DFT results

Task: estimate the r²SCAN result for Ba$_{9}$Nb$_{10}$O$_{30}$ (100) (#2).
Answer: surface energy per unit area 1.39 J/m^2